1. a shorted capacitor of polar (Pca21) Hf0.5Zr0.5O2 (001) between Ti-ended TiN(111) electrodes, 8 cation planes thick, ordered alloy, rock-salt TiN strained to fit the film, single domain, polarization counted from cubic fluorite, with Sn in place of all the outermost cations at its top interface, polarized toward the top interface: LDA on r2SCAN+rVV10 geometries (remark: not checked against measurements; an interface reacted; the reference film became distorted at an interface) n-type Schottky barrier shift at the top interface with respect to the stoichiometric case 1.28 eV
2. short-circuited Ru(0001)/ZrO2(111)/Ru(0001) capacitor with a polar Pca2_1 film, 6 cation planes thick, hcp Ru strained to fit the film, abrupt single-domain model, polarization counted from cubic fluorite, with 1/2 N added for each outermost cation at its top interface, polarized toward the top interface: r2SCAN+rVV10 (remark: not checked against measurements) n-type Schottky barrier shift at the top interface with respect to the stoichiometric case 0.18 eV